Computed values

## hexagonal SrPtZn (space group P6_3/mmc, hexagonal), indium atom occupying a zinc lattice site (In_Zn), 1 in 8
HSE12s results
remark: doubtful
electronic DOS in a window of about ±0.4 eV centered on the Fermi energy: 0.314 states/eV per atom

## tetragonal HfCoIn5 (space group P4/mmm, tetragonal)
r2SCAN-L results
electronic DOS in a window of about ±0.4 eV centered on the Fermi energy: 0.471 states/eV per atom

## monoclinic Ag9Cu3Sn4 (space group Pm, monoclinic)
DFT (PBEsol) results
remark: doubtful
electronic DOS in a window of about ±0.4 eV centered on the Fermi energy: 0.286 states/eV per atom

## tetragonal Ta2CuAl5 (space group P4/mmm, tetragonal), manganese atom occupying a copper lattice site (Mn_Cu), 1 in 4
HSE06 hybrid DFT results
electronic DOS in a window of about ±0.4 eV centered on the Fermi energy: 0.354 states/eV per atom
spin polarization ratio near the Fermi energy: 6.05 %
M_tot per cell: 4.279 μB
maximum atom-resolved spin moment: 4.141 μB

## TaRuPt2 (space group P4/mmm), neutral O interstitial, 32-atom cell
HSE03 results
electronic DOS in a window of about ±0.4 eV centered on the Fermi energy: 0.504 states/eV per atom

## cubic AgInSn (space group F-43m, cubic), gallium atom occupying an indium lattice site (Ga_In), 1 in 8
DFT-LDA results
remark: doubtful
electronic DOS in a window of about ±0.4 eV centered on the Fermi energy: 0.362 states/eV per atom

## cubic TaW2Mo (space group Fm-3m, cubic), neutral missing tantalum atom (v_Ta), 32-atom cell
HSE06 hybrid DFT results
electronic DOS in a window of about ±0.4 eV centered on the Fermi energy: 0.457 states/eV per atom

## tetragonal La2Ni2FeRuAl4 (space group P-4m2, tetragonal)
DFT (PBEsol) results
electronic DOS in a window of about ±0.4 eV centered on the Fermi energy: 0.880 states/eV per atom
spin polarization ratio near the Fermi energy: -23.09 %
maximum atom-resolved spin moment: 1.588 μB
ΔH_mix relative to LaNiRuAl2 (P4/nmm) and LaNiFeAl2 (P4/nmm): 3.693 meV per atom

## trigonal K2PdNiH6 (space group P-3m1, trigonal)
HISS results
electronic DOS in a window of about ±0.4 eV centered on the Fermi energy: 0.012 states/eV per atom

## Mo3Co3Al2 (space group R32), In substituting for Al, 1 in 8
DFT (PBEsol) results
electronic DOS in a window of about ±0.4 eV centered on the Fermi energy: 0.893 states/eV per atom

## NiAs-type AlP
PBEsol+SOC results
electronic DOS in a window of about ±0.4 eV centered on the Fermi energy: 0.186 states/eV per atom

## triclinic ordered Hf0.625Ti0.375C (space group P1, triclinic), neutral antisite titanium on the hafnium sublattice (Ti_Hf) (site 3 of 5), 48-atom cell
HSE06 hybrid DFT results
electronic DOS in a window of about ±0.4 eV centered on the Fermi energy: 0.105 states/eV per atom

## tetragonal ScMnFeB2 (space group I-4m2, tetragonal)
r2SCAN meta-GGA results
electronic DOS in a window of about ±0.4 eV centered on the Fermi energy: 0.468 states/eV per atom
spin polarization ratio near the Fermi energy: 2.30 %
maximum atom-resolved spin moment: 2.112 μB

## hexagonal CaLaPt4Sn2 (space group P-6m2, hexagonal)
r2SCAN+SOC results
electronic DOS in a window of about ±0.4 eV centered on the Fermi energy: 0.480 states/eV per atom

## hexagonal TiPtGa (space group P6_3/mmc, hexagonal), tantalum atom occupying a titanium lattice site (Ta_Ti), 1 in 12
r2SCAN-L results
electronic DOS in a window of about ±0.4 eV centered on the Fermi energy: 0.659 states/eV per atom

## hexagonal Au4Ag7 (space group P-6m2, hexagonal)
HSE06 hybrid DFT results
electronic DOS in a window of about ±0.4 eV centered on the Fermi energy: 0.250 states/eV per atom

## orthorhombic Ti3IrO (space group Cmcm, orthorhombic), lead atom occupying an iridium lattice site (Pb_Ir), 1 in 6
HSE06 hybrid DFT results
electronic DOS in a window of about ±0.4 eV centered on the Fermi energy: 0.454 states/eV per atom

## tetragonal ordered BaIn2.5Ga1.5 (space group P-4m2, tetragonal), neutral missing gallium atom (v_Ga) (4-fold site), 30-atom cell
BEEF-vdW results
electronic DOS in a window of about ±0.4 eV centered on the Fermi energy: 0.323 states/eV per atom

## orthorhombic Ga6N2As3Sb (space group Pmm2, orthorhombic)
r2SCAN meta-GGA results
electronic DOS in a window of about ±0.4 eV centered on the Fermi energy: 0.067 states/eV per atom

## tetragonal CuAl2O4 (space group I4_1/amd, tetragonal), sodium atom occupying an aluminum lattice site (Na_Al), 1 in 8
HSE06 hybrid DFT results
electronic DOS in a window of about ±0.4 eV centered on the Fermi energy: 0.078 states/eV per atom
spin polarization ratio near the Fermi energy: -95.34 %
M_tot per cell: 6 μB
maximum atom-resolved spin moment: 0.944 μB

## orthorhombic TaNb2Si6 (space group C222, orthorhombic)
r2SCAN+SOC results
electronic DOS in a window of about ±0.4 eV centered on the Fermi energy: 0.287 states/eV per atom

## trigonal NiCuAl3 (space group P3m1, trigonal)
HSE06 hybrid DFT results
electronic DOS in a window of about ±0.4 eV centered on the Fermi energy: 0.156 states/eV per atom

## 1T-NbSe2, lead atom occupying a niobium lattice site (Pb_Nb), 11.1% Pb
HSE06 hybrid DFT results
remark: doubtful: a reported test of magnetic order or of stability may not show what is said of it
electronic DOS in a window of about ±0.4 eV centered on the Fermi energy: 0.249 states/eV per atom

## orthorhombic Sr2Cu (space group Pnma, orthorhombic)
OFR2 results
electronic DOS in a window of about ±0.4 eV centered on the Fermi energy: 0.876 states/eV per atom